Within vdW-DF, HgAs$_2$O$_6$ (P$\bar{3}$1m) is found to have a C33 of 129.5 GPa, a C44 of 20.06 GPa, a Poisson's ratio ν$_H$ in the Hill approximation of 0.337, a longitudinal wave velocity of the polycrystalline aggregate of 5.008 km/s, a v$_t$ (polycrystal) of 2.482 km/s and a Debye temperature from elastic constants of 354.8 K.

In$_2$GaP$_3$ (I$\bar{4}$m2) (fixed In$_2$GaAs$_3$ cell) was studied in DFT (LDA), where its C33 equals 80.08 GPa, its C44 equals 44.17 GPa, its Poisson's ratio ν$_H$ in the Hill approximation equals 0.179, its longitudinal wave velocity of the polycrystalline aggregate equals 4.655 km/s, its v$_t$ (polycrystal) equals 2.910 km/s and its Debye temperature from elastic constants equals 323.7 K.